harmonic transition-state theory on optB88-vdW//rev-vdW-DF2 run on reaction Ir(acac)3* → Ir(CH3C(O)CC(CH3)O)(acac)2* + H* on Ir(111) precovered with 23.6 B per nm², 1.61 nm² cell, acac: acetylacetonate (remark: the same calculation in rev-vdW-DF2 missed its lab check on clean surfaces' barriers; the surface itself rearranges; the layer rearranges into a higher form than its reference, and a lower one may exist; the search may have missed a lower arrangement of the layer) finished: log10 of the backward rate constant in s⁻¹ (300 °C, per site at unit coverages) = -26.5
harmonic transition-state theory on optB88-vdW//rev-vdW-DF2 run on dissociation of adsorbed Si₃H₈ into SiH₃SiHSiH₃* and H* on Si-terminated TaSi₂(10-12) (remark: the same calculation in rev-vdW-DF2 missed its lab check on barriers; an adsorbate has partly split; the barrier may be too low, as DFT didn't follow the whole path; it probably has a faster way to split) finished: log10 of the backward rate constant in s⁻¹ (300 °C, per site at unit coverages) = 5.1
harmonic transition-state theory on RPBE//rev-vdW-DF2 run on the reaction SiF3N(CH3)2* → SiF2N(CH3)2* + F* on Si-terminated hexagonal MoSi2(10-11) finished: log10 of the backward rate constant in s⁻¹ (300 °C, per site at unit coverages) = -1.7, log10 of the reaction probability per collision from the gas (300 °C) = -21.9
harmonic transition-state theory on rev-vdW-DF2 run on AlHF₂(a) → AlF₂(a) + H(a) on the Mo(110) facet (remark: this method missed its lab check on barriers) finished: log10 of the backward rate constant in s⁻¹ (300 °C, per site at unit coverages) = 12.9, log10 of the reaction probability per collision from the gas (300 °C) = 0.0
harmonic transition-state theory on optB88-vdW//rev-vdW-DF2 run on CHCHCHCC* → CHCHCH* + C2* on Si-terminated CoSi₂(111) with 16.1 preadsorbed Si atoms/nm², slab area 1.12 × 10⁻¹⁴ cm² per cell (remark: the same calculation in rev-vdW-DF2 missed its lab check on clean surfaces' barriers; the surface itself rearranges; the products may have a lower form, or attract) finished: log10 of the backward rate constant in s⁻¹ (300 °C, per site at unit coverages) = 9.7
harmonic transition-state theory on optB88-vdW//rev-vdW-DF2 run on elementary step SiFI₂* → SiFI* + I* at the Ni/Si-terminated (111) surface of NiSi (remark: the same calculation in rev-vdW-DF2 missed its lab check on barriers; the surface itself rearranges; an adsorbate has partly split) finished: log10 of the backward rate constant in s⁻¹ (300 °C, per site at unit coverages) = 6.7
harmonic transition-state theory on r2SCAN+rVV10//rev-vdW-DF2 run on dissociation of adsorbed Nb(CH₃)Cl₂ into Nb(CH₃)Cl* and Cl* on Si-terminated NbSi₂(10-12) (remark: the same calculation in rev-vdW-DF2 missed its lab check on barriers) finished: log10 of the backward rate constant in s⁻¹ (300 °C, per site at unit coverages) = 6.9
harmonic transition-state theory on rev-vdW-DF2 run on reaction AlH2(hfac)* → AlH2* + hfac* on Al-terminated θ-CuAl2(001), hfac: hexafluoroacetylacetonate (remark: this method missed its lab check on barriers; the surface itself rearranges; DFT didn't follow the whole path) finished: log10 of the backward rate constant in s⁻¹ (300 °C, per site at unit coverages) = 3.9
harmonic transition-state theory on r2SCAN+rVV10//rev-vdW-DF2 run on reaction Al(CH3CH(CH2)CH3)* + H* → Al* + CH3CH(CH3)CH3* on Al-terminated Al3Ta(110) (remark: the same calculation in rev-vdW-DF2 missed its lab check on barriers) finished: log10 of the backward rate constant in s⁻¹ (300 °C, per site at unit coverages) = -4.6
harmonic transition-state theory on r2SCAN+rVV10//rev-vdW-DF2 run on the reaction Ru(dmbd)(CO)3* → Ru(dmbd)(CO)2* + CO* on Ru(0001), dmbd: 2,3-dimethylbutadiene (remark: the same calculation in rev-vdW-DF2 missed its lab check on barriers) finished: log10 of the backward rate constant in s⁻¹ (300 °C, per site at unit coverages) = 6.3, log10 of the reaction probability per collision from the gas (300 °C) = 0.0
harmonic transition-state theory on r2SCAN+rVV10//rev-vdW-DF2 run on dissociation of adsorbed BHOC(CH₃)(CHC(CH₃)(O)) into acac* and BH* on Rh(211), acac: acetylacetonate (remark: the same calculation in rev-vdW-DF2 missed its lab check on barriers; the slab's lower magnetic state isn't used; further bonds break past the saddle) finished: log10 of the backward rate constant in s⁻¹ (300 °C, per site at unit coverages) = 5.9
harmonic transition-state theory on optB88-vdW//rev-vdW-DF2 run on reaction cyclo[CCCHCHCH]* → CHCHCHCC* on Al-terminated RuAl(100) precovered with 5.6 Cl per nm², slab area 1.07 × 10⁻¹⁴ cm² per cell (remark: the same calculation in rev-vdW-DF2 missed its lab check on clean surfaces' barriers; the surface itself rearranges; the search may have missed a lower arrangement of the layer) finished: log10 of the backward rate constant in s⁻¹ (300 °C) = 6.9
harmonic transition-state theory on optB88-vdW//rev-vdW-DF2 run on SiFI* ⟶ SiI* + F* at the Si-terminated (011) facet of IrSi (lattice constants b < a < c) (remark: the same calculation in rev-vdW-DF2 missed its lab check on barriers; an adsorbate has partly split) finished: log10 of the backward rate constant in s⁻¹ (300 °C, per site at unit coverages) = 8.4
harmonic transition-state theory on optB88-vdW//rev-vdW-DF2 run on surface reaction NiF₂* → NiF* + F* on the Ni-terminated δ-Ni₂Si(100) surface (axes b < a < c) (remark: the same calculation in rev-vdW-DF2 missed its lab check on barriers; no saddle, as the path falls straight to the products) finished: log10 of the backward rate constant in s⁻¹ (300 °C, per site at unit coverages) = 6.7
harmonic transition-state theory on r2SCAN+rVV10//rev-vdW-DF2 run on the reaction HCl* → Cl* + H* on Co/Si-terminated CoSi(100) precovered with 8.5 Cl per nm², 1.17 nm² cell (remark: the same calculation in rev-vdW-DF2 missed its lab check on clean surfaces' barriers; the surface itself rearranges; the layer rearranges into a higher form than its reference, and a lower one may exist; the slab's lower magnetic state isn't used) finished: log10 of the backward rate constant in s⁻¹ (300 °C, per site at unit coverages) = 9.8
harmonic transition-state theory on optB88-vdW//rev-vdW-DF2 run on reaction Al(CH3CH(CH3)O)(C2H5)2* → Al(CH3CH(CH3)O)(C2H5)* + C2H5* on Al-terminated Al3Ti(110) (remark: the same calculation in rev-vdW-DF2 missed its lab check on barriers; no saddle, as the path falls straight to the products; a reactant or product has no intact minimum) finished: log10 of the backward rate constant in s⁻¹ (300 °C, per site at unit coverages) = 10.3
harmonic transition-state theory on RPBE//rev-vdW-DF2 run on Al–Me-amd bond scission in Al(Me-amd)(C₂H₅)₂* to Al(C₂H₅)₂* + Me-amd* on the Al/Co-terminated CoAl(110) slab, Me-amd: N,N'-dimethylacetamidinate finished: log10 of the backward rate constant in s⁻¹ (300 °C, per site at unit coverages) = 8.2, log10 of the reaction probability per collision from the gas (300 °C) = -11.7
harmonic transition-state theory on RPBE//rev-vdW-DF2 run on dissociation of adsorbed Si₃H₈ into adsorbed SiH₃SiH₂ and SiH₃ on Si-terminated ZrSi₂(021) (lattice parameters c < a < b) (remark: the saddle is mainly another motion than the bond's breaking) finished: log10 of the backward rate constant in s⁻¹ (300 °C, per site at unit coverages) = -2.5, log10 of the reaction probability per collision from the gas (300 °C) = -11.0
harmonic transition-state theory on r2SCAN+rVV10//rev-vdW-DF2 run on reaction Al(EtCp)I* → Al(EtCp)* + I* on Al/Ni-terminated NiAl(110) (remark: the same calculation in rev-vdW-DF2 missed its lab check on barriers; no saddle was found on the path) finished: log10 of the backward rate constant in s⁻¹ (300 °C, per site at unit coverages) = 6.7
harmonic transition-state theory on optB88-vdW//rev-vdW-DF2 run on the reaction Zn(C2H5)Cl* → Zn(C2H5)* + Cl* on W(110) (remark: the same calculation in rev-vdW-DF2 missed its lab check on barriers; no saddle, as the path falls straight to the products; a reactant or product has no intact minimum) finished: log10 of the backward rate constant in s⁻¹ (300 °C, per site at unit coverages) = 3.5
harmonic transition-state theory on r2SCAN+rVV10//rev-vdW-DF2 run on reaction TiCl4* + SiI3* → TiCl3* + SiClI3* on Si-terminated C49-TiSi2(021) (axes a < c < b) (remark: the same calculation in rev-vdW-DF2 missed its lab check on barriers; the surface itself rearranges; close to its periodic image, so may depend on the cell's size; DFT didn't follow the whole path) finished: log10 of the backward rate constant in s⁻¹ (300 °C, per site at unit coverages) = 11.9
harmonic transition-state theory on RPBE//rev-vdW-DF2 run on Mo(NH)Br₄(ad) → Mo(NH)Br₃(ad) + Br(ad) on β-Mo₂N(001) (Mo/N-terminated) (remark: the program warned about an electronic state) finished: log10 of the backward rate constant in s⁻¹ (300 °C, per site at unit coverages) = 4.1
harmonic transition-state theory on rev-vdW-DF2 run on AlHI(a) → AlH(a) + I(a) on the Cu(111) facet (remark: this method missed its lab check on barriers) finished: log10 of the backward rate constant in s⁻¹ (300 °C, per site at unit coverages) = 11.8
harmonic transition-state theory on r2SCAN+rVV10//rev-vdW-DF2 run on the reaction AlH(CH3)2Br* → AlH(CH3)2* + Br* on Al-terminated γ-TiAl(110) (remark: the same calculation in rev-vdW-DF2 missed its lab check on barriers; the barrier may be far too high, as the path may not begin at the reactant's lowest pose; an earlier saddle may be higher; the slab's lower magnetic state isn't used) finished: log10 of the backward rate constant in s⁻¹ (300 °C, per site at unit coverages) = 7.3
harmonic transition-state theory on r2SCAN+rVV10//rev-vdW-DF2 run on dissociation of adsorbed NO into adsorbed N and O on Si-terminated NiSi₂(111) (remark: the same calculation in rev-vdW-DF2 missed its lab check on barriers) finished: log10 of the backward rate constant in s⁻¹ (300 °C, per site at unit coverages) = -2.1
harmonic transition-state theory on r2SCAN+rVV10//rev-vdW-DF2 run on dissociation of adsorbed MoO(OH)Cl₂ into MoO₂Cl₂* and H* on Si-terminated Mo₅Si₃(110) (remark: the same calculation in rev-vdW-DF2 missed its lab check on barriers; a lower path, on which other bonds change too, may exist; the barrier may be far too high, as the path may not begin at the reactant's lowest pose) finished: log10 of the backward rate constant in s⁻¹ (300 °C, per site at unit coverages) = 2.4
harmonic transition-state theory on RPBE//rev-vdW-DF2 run on elementary step Ti(NH₃)Br₄* → Ti(NH₃)Br₃* + Br* at the N/Ti-terminated (100) surface of TiN (remark: a lower minimum than the products' lies just after the saddle) finished: log10 of the backward rate constant in s⁻¹ (300 °C, per site at unit coverages) = 10.2